First-principles data

NaGe2N3 (Cmc21); r2SCAN; elastic tensor component C11 307 GPa; elastic tensor component C12 112 GPa; elastic tensor component C13 69.8 GPa; elastic tensor component C22 265 GPa; elastic tensor component C23 74.2 GPa; elastic tensor component C33 292 GPa
C26H20N2 (C2, No. 5); r²SCAN+rVV10; electron density-of-states effective mass 7.7 m₀; effective density of states in the conduction band at 300 K 5.3e+20 cm^-3; gap to the next-higher conduction band 0.40 eV; effective mass of a hole (m*h) 6.1 m₀; density of states effective mass of holes 7.5 m₀; hole effective density of states (Nv) at 300 K 5.1e+20 cm^-3
Y2Pt3Al4Si (P-4m2); r2SCAN; calculated band gap Eg 0.00 eV
Sc6SnAs2Se3 (C2/m); r2SCAN; Sc-3d N(EF) per eV per Sc atom 0.62; Sn-5s N(EF) per eV per Sn atom 0.003; Sn-5p N(EF) per eV per Sn atom 0.22; As-4s N(EF) per eV per As atom 0.003; As-4p N(EF) per eV per As atom 0.055; Se-4p N(EF) per eV per Se atom 0.064